When Si2H6 on the Si-terminated (110) surface of Mo3Si precovered with 17.7 F/nm² (cell cross-section 1.35 nm^2) is calculated with rev-vdW-DF2 (remark: the surface itself rearranges; it may split as it lands), the d(Si–H) in the adsorbate is 1.49 angstrom and the intra-adsorbate Si–Si bond length is 2.35 angstrom.

When Si2H6 adsorbate on the Si-terminated (011) surface of IrSi (axis setting b < a < c) precovered with 8.9 Cl atoms per nm² (cell cross-section 1.57 nm^2) is calculated with rev-vdW-DF2, the d(Si–H) in the adsorbate is 1.49 angstrom and the intra-adsorbate Si–Si bond length is 2.35 angstrom.